Computed values

compound & space group & system & method & remark & substitution energy E_sub [eV] \\
\hline
MgCd7Te8 & I-42m, #121 & vanadium atom occupying a Cd lattice site (site 3 of 3), 1 in 14 & PET-OMat-S (machine-learned potential) & - & 1.46 \\
BaSi2 & P4332 & Nb substituting for Si, 1 in 16 & HSE & doubtful: it includes the strain energy of another functional's geometry & 1.82 \\
I (elemental iodine) & C2, #5 & Te_I defect (site 3 of 4), 1 in 24 & HSE06+D3(BJ) & - & 0.81 \\
Zr4TiNbN6 & P3m1, #156 & C_N defect (site 2 of 6), 1 in 24 & GGA-PBEsol & doubtful: the cells may differ in a second way, such as a distortion that only some of them made, so their differences needn't come from the stated change & 1.79 \\
La5Sn3O & Fmmm, #69 & Cl_O defect, 1 in 4 & DFT-LDA & doubtful: it includes the strain energy of another functional's geometry & 3.22 \\
SnGe3Si6 & I-4m2, #119 & B_Si defect (next to 2 Ge and 2 Si), 1 in 30 & r2SCAN+rVV10 & doubtful & 0.80 \\
MgCd4HgTe6 & Cm, #8 & Cl_Te defect (site 1 of 6), 1 in 18 & DFT-LDA & doubtful: it includes the strain energy of another functional's geometry & 0.24 \\
NbRhCu4 & F-43m, #216 & Fe_Rh defect, 1 in 4 & GGA-PBEsol & - & 1.47 \\
Sr2PtZn & Amm2, #38 & Hg_Zn defect, 1 in 6 & r²SCAN & - & -0.32 \\
Y5Al3C4 & P4/mbm, #127 & P_C defect (next to 1 Al), 1 in 16 & r2SCAN+SOC & doubtful: it includes the strain energy of another functional's geometry & -0.76 \\
InAl3PAs3 & Pmm2, #25 & Ga_Al defect (site 3 of 3), 1 in 12 & HSE & doubtful: it includes the strain energy of another functional's geometry & 0.42 \\
monoclinic yttrium orthoniobate & - & Na_Nb defect, 1 in 4 & AM05 & doubtful: it includes the strain energy of another functional's geometry & 11.97 \\
Y6Sb2As3Te & P-1 & Mo substituting for Sb, 1 in 6 & PET-OMat-S (machine-learned potential) & - & 5.94 \\
BaCu2O2 & I41/amd, #141 & Hg_Cu defect, 1 in 12 & r2SCAN+rVV10 & doubtful: it includes the strain energy of another functional's geometry & 1.32 \\
Y2AgNi3Ge4 & C222, #21 & Al_Ge defect (site 2 of 3), 1 in 12 & r²SCAN & doubtful: it includes the strain energy of another functional's geometry & -0.29 \\
chalcopyrite AgAlS2 & I-42d & Pb substituting for Al, 1 in 8 & r²SCAN & - & 3.24 \\